Calculated properties

Compound & Case & Functional & Remark & Change in work function on coating [eV] \\
\hline
bare Cu(111) & ordered monolayer of the alkyne C6H10 (R-C≡CH → RCC* + ½ H2, R = butyl), 3.64 molecules per nm², 1 per cell & r2SCAN+rVV10 on rev-vdW-DF2 geometries & this kind of calculation missed its lab check; such changes were mostly too negative & -1.85 \\